HSE06 gives a Si dangling bond (backed by three O) with added NH2 near the interface of SiO2 on Si(110) (distance from interface 2 into the amorphous SiO2: 4.3 Å) (remark: one site in one model; the site was built around H, so may be tight; a lower structure may be missing; not checked against measurements) a passivation energy relative to molecular N2 and H2, EF at Si mid-gap, negative when exothermic of -3.16 eV and an energy of passivation by NH3 with elimination of 1/2 H2 (EF midway between the Si VBM and CBM, negative if exothermic) of -2.05 eV. r2SCAN predicts that an In atom (bonded to 6 O; 2.79 Å from the defect) at interstitial H (charge +1; as a hydroxyl; nearest metals Ga at 2.5 Å, In at 2.6 Å, Ga at 2.6 Å, Ga at 2.7 Å and In at 2.8 Å) in amorphous In-Ga-O with In:Ga = 1:5 (remark: not checked against measurements; a learned potential made the glass; without the cell's charged background, about 0.2 eV higher per unit of positive charge; with the core hole its sign may differ) has an initial-state In 1s core-level shift (CLS) from the mean In binding energy in the defect-free film of 0.20 eV and a defect-induced initial-state shift in the In 1s binding energy of the same atom of 0.02 eV. LAK on r2SCAN geometries predicts that an O atom (bonded to 2 Ga and 2 Zn; 3.27 Å from the defect) at an O vacancy holding one H (charge -1; as H on metal; the missing O was bonded to 1 Ga and 2 Zn; nearest metals Ga at 1.5 Å, Zn at 1.5 Å, Zn at 1.9 Å, Zn at 3.1 Å and Zn at 3.2 Å) in amorphous Ga-Zn oxide (Ga:Zn = 1:5) (remark: such values missed their lab check; a learned potential made the glass; it may ionize in a larger cell; metals trap two of the electrons, and in HSE06 such forms are almost never as stable as charge +1; the sign means little, as η is near 1) has a ¹⁷O NMR quadrupolar coupling parameter C_Q of 1.28 MHz. r2SCAN+rVV10//rev-vdW-DF2 predicts that H loss from adsorbed HCOOH to give COOH* and H* on Ru(0001) after preadsorption of 1.9 C5H5 per nm² (surface cell area 1.59 nm²) (remark: the same calculation in rev-vdW-DF2 missed its lab check on clean surfaces' barriers; the top lies below the separated reactants or products) has a reaction barrier measured from the adsorbed reactant of -0.02 eV and a transition-state energy relative to the separately adsorbed products of 1.01 eV.